| formula | space group | system | theory | remark | result |
|---|---|---|---|---|---|
| Al2Zn4Ca | I4/mmm | neutral Zn-site vacancy, 28-atom host supercell | r2SCAN | - | average DOS within approximately ±0.4 eV of the Fermi level 0.325 states/eV per atom |
| ZrY2CaP4 | P2/m | Ti-for-Zr substitution, 1 of 4 replaced | HISS | - | average DOS within approximately ±0.4 eV of the Fermi level 0.076 states/eV per atom |
| Mn5B2Ge | Fmmm | neutral B-on-Ge antisite, 32-atom host supercell | PBEsol | - | average DOS within approximately ±0.4 eV of the Fermi level 0.834 states/eV per atom; spin polarisation of the electronic states near the Fermi level 23.92 %; net μ_spin per cell 30.51 Bohr magnetons; maximum local spin moment 1.760 Bohr magnetons |
| PdMg3Ca2 | R-3m | Zn-for-Mg substitution, 16.7% Zn substitution | AM05 | - | average DOS within approximately ±0.4 eV of the Fermi level 0.616 states/eV per atom |
| beta1-AlCu3 | - | Mo-for-Al substitution, 1 of 8 replaced | r²SCAN+rVV10 | - | average DOS within approximately ±0.4 eV of the Fermi level 0.339 states/eV per atom; spin polarisation of the electronic states near the Fermi level -7.85 %; net μ_spin per cell 2.549 Bohr magnetons; maximum local spin moment 1.518 Bohr magnetons |
| Rh3La2Ge | R-3m | neutral Rh-site vacancy, 24-atom host supercell | HSE06 | - | average DOS within approximately ±0.4 eV of the Fermi level 0.432 states/eV per atom |
| L12 Pt3Cr | Pm-3m | Ru-for-Pt substitution, 1 of 24 replaced | PBEsol | doubtful | average DOS within approximately ±0.4 eV of the Fermi level 1.027 states/eV per atom; spin polarisation of the electronic states near the Fermi level 57.95 %; net μ_spin per cell 19.85 Bohr magnetons; maximum local spin moment 2.728 Bohr magnetons |
| Pt4PdMn | C2/m | - | PBEsol+SOC | not the ground state | average DOS within approximately ±0.4 eV of the Fermi level 1.133 states/eV per atom; maximum local spin moment 3.698 Bohr magnetons; largest orbital moment magnitude on any atom 0.044 Bohr magnetons |
| Pt2Cu4Al9 | R3 | Au substituting for Pt (site 2 of 2), 1 in 4 | HSE12s | - | average DOS within approximately ±0.4 eV of the Fermi level 0.203 states/eV per atom |
| ordered Mo1.5W0.5Sb3 | Cm | - | r2SCAN | - | average DOS within approximately ±0.4 eV of the Fermi level 0.449 states/eV per atom; energy relative to the composition-weighted average of Mo2Sb3 and W2Sb3 in their C2/m forms 0.833 meV atom⁻¹ |
| NiIrY2 | P4/mmm | neutral Ir-on-Ni antisite, 32-atom host supercell | vdW-DF-cx | - | average DOS within approximately ±0.4 eV of the Fermi level 0.542 states/eV per atom |
| AlB2-type chromium diboride | - | P-for-B substitution, 12.5% P substitution | HSE06 | - | average DOS within approximately ±0.4 eV of the Fermi level 0.228 states/eV per atom; spin polarisation of the electronic states near the Fermi level 49.46 %; net μ_spin per cell 10.59 Bohr magnetons; maximum local spin moment 2.748 Bohr magnetons |
| Sc8C5 | C2/m | neutral Sc-site vacancy (site 3 of 3), 26-atom host supercell | OFR2 | - | average DOS within approximately ±0.4 eV of the Fermi level 0.415 states/eV per atom |
| Pd8Si2P | P-1 | neutral Si-site vacancy, 33-atom host supercell | r2SCAN | - | average DOS within approximately ±0.4 eV of the Fermi level 0.367 states/eV per atom |
| TiW5Cu2 | P-4m2 | - | BEEF-vdW | - | average DOS within approximately ±0.4 eV of the Fermi level 1.028 states/eV per atom |
| BiYLa2Te2 | C2 | - | r2SCAN | - | average DOS within approximately ±0.4 eV of the Fermi level 0.568 states/eV per atom; G_Hill 28.69 GPa; isotropic Young's modulus in the Voigt–Reuss–Hill (VRH) scheme 73.77 GPa; energy relative to the composition-weighted average of Y3BiTe2 and La3BiTe2 in their Immm forms 10.90 meV atom⁻¹; Poisson's ratio (Voigt–Reuss–Hill average) 0.285; aggregate compressional wave velocity VP 3.730 km/s |
| PdPt3Y2Ge4 | C222 | Ni-for-Pt substitution (4-fold site), 1 of 9 replaced | PBEsol | - | average DOS within approximately ±0.4 eV of the Fermi level 0.483 states/eV per atom |
| Sn5Mg2 | P4/mbm | - | HSE12 | doubtful | average DOS within approximately ±0.4 eV of the Fermi level 0.384 states/eV per atom |
| B1 scandium monoselenide | - | Re-for-Sc substitution, 25% Re substitution | MS-B86bl | - | average DOS within approximately ±0.4 eV of the Fermi level 0.550 states/eV per atom |
| Hf4IrZn3 | Pmmm | neutral N interstitial, 32-atom cell | optB88-vdW | - | average DOS within approximately ±0.4 eV of the Fermi level 0.527 states/eV per atom |
| MgCu4Bi | F-43m | As substituting for Bi, 1 in 4 | SG4 | - | average DOS within approximately ±0.4 eV of the Fermi level 0.328 states/eV per atom |
| PtSr2NSb | P4/mmm | Y-for-Sr substitution, 1 of 12 replaced | r2SCAN | - | average DOS within approximately ±0.4 eV of the Fermi level 0.298 states/eV per atom |
| CoNi2Ga6 | P-3m1 | neutral Ni vacancy, 36-atom cell | HSEsol | - | average DOS within approximately ±0.4 eV of the Fermi level 0.371 states/eV per atom |
| BiInMg | Pnma | neutral In-on-Bi antisite, 24-atom host supercell | r2SCAN | - | average DOS within approximately ±0.4 eV of the Fermi level 0.306 states/eV per atom |